{"compound": "TaTi2Mo3", "space_group": "P4/mmm, tetragonal", "method": "DFT (PBEsol)", "bulk modulus [GPa]": 202}
{"compound": "Sc3Zr3Ru3CuPt2", "space_group": "Imm2, orthorhombic", "method": "DFT (PBEsol)", "mean distance from Cu to its 8 nearest neighbours [Å]": 2.775}
{"compound": "K2ThBr6", "space_group": "P-31m, trigonal", "system": "under uniaxial strain of +1% in the [11-20] direction", "method": "HSE06+D3(BJ)", "remark": "without LO-TO splitting", "highest zone-center phonon frequency [cm-1]": 181}
{"compound": "ScSi", "space_group": "Cmcm", "system": "on the lattice of YSi", "method": "AM05", "density of states within about 0.2 eV of the Fermi level [states/eV per atom]": 0.603, "mean Fermi velocity [10⁵ m/s]": 3.777}